With MACE-MPA-0 (machine-learned potential), we obtain for Ru4Si3Ge (R3) a formation energy referenced to the P213 phases of RuSi and RuGe of 3.583 meV per atom.

With N12, we obtain for Ru₂SiGe (P2₁, no. 4) (remark: doubtful: it includes the strain energy of another functional's geometry) a formation energy referenced to the P213 phases of RuSi and RuGe of 9.982 meV per atom.